DFT results

Compound & Symmetry & Case & Method & Remark & Result \\
\hline
Mg$_{5}$Pd$_{4}$Sn & P4/mmm, tetragonal & (110) face, 4.4 Å film & DFT (r2SCAN) & - & density of states within about 0.2 eV of the Fermi energy 0.340 states/eV per atom \\
full-Heusler Co$_{2}$MnGa & - & (110) face, 8.0 Å film & DFT (r2SCAN) & - & density of states within about 0.2 eV of the Fermi energy 0.748 states/eV per atom; degree of spin polarisation around E$_{F}$ -30.44 %; largest local spin magnetic moment μ$_{spin}$ 3.574 μ_B \\
Ti$_{3}$Sb & I4/mcm, tetragonal & (101) face, 11.6 Å film & HISS & - & density of states within about 0.2 eV of the Fermi energy 0.436 states/eV per atom \\
CaAg$_{2}$In & - & (10-10) thin film, about 8 Å thick (on the ordered crystal's own axes), with Cd for the outermost Ag & DFT (r2SCAN) & - & density of states within about 0.2 eV of the Fermi energy 0.464 states/eV per atom \\
NaCl-type neptunium monoantimonide & - & (001) face, 12.2 Å film & PBEsol+SOC & - & density of states within about 0.2 eV of the Fermi energy 3.120 states/eV per atom; largest local spin magnetic moment μ$_{spin}$ 3.442 μ_B; highest atom-resolved orbital moment m$_{L}$ in absolute value 4.054 μ_B \\
CuAlGe & F-43m & (110) surface, 8.1 Å film & hybrid DFT (HSE06) & - & density of states within about 0.2 eV of the Fermi energy 0.211 states/eV per atom \\
HfZrTaS6 & Cm & - & rev-vdW-DF2 & - & density of states within about 0.2 eV of the Fermi energy 0.320 states/eV per atom \\
Lu$_{2}$Cu$_{2}$In & P4/mbm, tetragonal & - & AM05 & - & density of states within about 0.2 eV of the Fermi energy 0.717 states/eV per atom \\
FePd$_{6}$Zn$_{5}$ & C2/m, monoclinic & (100) face, 13.0 Å film & r2SCAN+rVV10 & - & density of states within about 0.2 eV of the Fermi energy 0.378 states/eV per atom; degree of spin polarisation around E$_{F}$ -31.50 %; largest local spin magnetic moment μ$_{spin}$ 3.382 μ_B \\
BaCa2Mg & P4/mmm & (110) surface, 5.5 Å film & r2SCAN+SOC & - & density of states within about 0.2 eV of the Fermi energy 1.335 states/eV per atom \\
IrRh$_{2}$ & - & (001) thin film, about 11 Å thick & rMS-RPBEl & - & density of states within about 0.2 eV of the Fermi energy 1.205 states/eV per atom \\
Y$_{4}$Ga$_{2}$O & I4/mmm, tetragonal & - & r2SCAN+D3(BJ) & - & density of states within about 0.2 eV of the Fermi energy 0.342 states/eV per atom \\
Pt$_{2}$SnBi & P-6m2, hexagonal & (11-20) face, 6.4 Å film & DFT (r2SCAN) & - & density of states within about 0.2 eV of the Fermi energy 0.574 states/eV per atom \\
Ti2NiP & P21/m & - & N12 & - & density of states within about 0.2 eV of the Fermi energy 0.850 states/eV per atom \\
LaGa$_{6}$ & P4/nbm, tetragonal & (101) face, 7.1 Å film & hybrid DFT (HSE06) & - & density of states within about 0.2 eV of the Fermi energy 0.306 states/eV per atom \\
Ti$_{4}$RhAg & - & (110) thin film, about 8 Å thick, with Cu for the outermost Rh & DFT-PBEsol & - & density of states within about 0.2 eV of the Fermi energy 0.914 states/eV per atom; degree of spin polarisation around E$_{F}$ 24.51 %; largest local spin magnetic moment μ$_{spin}$ 0.849 μ_B \\
WCr2 & - & (001) film, about 13 Å thick & r2SCAN+SOC & doubtful & density of states within about 0.2 eV of the Fermi energy 0.543 states/eV per atom; largest local spin magnetic moment μ$_{spin}$ 2.622 μ_B; highest atom-resolved orbital moment m$_{L}$ in absolute value 0.035 μ_B \\
LaAu$_{2}$ & - & (110) thin film, about 8 Å thick & hybrid DFT (HSE06) & - & density of states within about 0.2 eV of the Fermi energy 0.579 states/eV per atom \\
Nb$_{2}$TiMoC$_{4}$ & I-4m2, tetragonal & (100) face, 4.4 Å film & r2SCAN+D3(BJ)-ATM & doubtful & density of states within about 0.2 eV of the Fermi energy 0.344 states/eV per atom \\
FeCr2S4 & C2/m & (001) surface, 5.1 Å film & hybrid DFT (HSE06) & - & density of states within about 0.2 eV of the Fermi energy 0.333 states/eV per atom \\
RuNi4 & I4/m & (110) surface, 7.9 Å film & DFT-PBEsol & - & density of states within about 0.2 eV of the Fermi energy 1.775 states/eV per atom \\
TiRhPtZn & I-4m2, tetragonal & (100) face, 10.0 Å film & AM05 & - & density of states within about 0.2 eV of the Fermi energy 0.765 states/eV per atom \\
Pd3AuSn6 & R-3m & (11-20) surface, 6.6 Å film & r2SCAN+SOC & doubtful & density of states within about 0.2 eV of the Fermi energy 0.476 states/eV per atom \\
MgAg$_{3}$Ga$_{3}$ & - & (10-11) thin film, about 13 Å thick (on the ordered crystal's own axes), with Zn for the outermost Ag & DFT (r2SCAN) & doubtful & density of states within about 0.2 eV of the Fermi energy 0.315 states/eV per atom \\
ScRhAu$_{2}$ & I4/mmm, tetragonal & (100) face, 9.7 Å film & HSE12 & - & density of states within about 0.2 eV of the Fermi energy 0.301 states/eV per atom \\
Mg$_{3}$RuPd$_{2}$Sn$_{3}$ & P-62m, hexagonal & (10-10) face, 6.6 Å film & DFT (r2SCAN) & - & density of states within about 0.2 eV of the Fermi energy 0.558 states/eV per atom \\
NiAgCu2In2 & P3m1 & (11-20) surface, 4.4 Å film & optPBE-vdW & doubtful & density of states within about 0.2 eV of the Fermi energy 0.434 states/eV per atom \\
Zr$_{2}$VCN$_{2}$ & Imm2, orthorhombic & (010) face, 9.0 Å film & DFT (r2SCAN) & - & density of states within about 0.2 eV of the Fermi energy 0.350 states/eV per atom \\
Sr$_{3}$Rh$_{4}$Zn$_{2}$ & C2/m, monoclinic & (001) face, 8.3 Å film & MS-PBEl & - & density of states within about 0.2 eV of the Fermi energy 1.001 states/eV per atom \\
TiTaAl & P63/mmc & (10-10) surface, 7.9 Å film & HSE12 & - & density of states within about 0.2 eV of the Fermi energy 0.517 states/eV per atom \\
LaZnAsN & P6$_{3}$mc, hexagonal & (11-20) face, 8.0 Å film & DFT-PBEsol & - & density of states within about 0.2 eV of the Fermi energy 0.702 states/eV per atom \\
Hf2TaNi & P4/mmm & - & r2SCAN+rVV10 & - & density of states within about 0.2 eV of the Fermi energy 0.697 states/eV per atom; mean magnitude of the group velocity on the Fermi surface 3.189 10⁵ m/s \\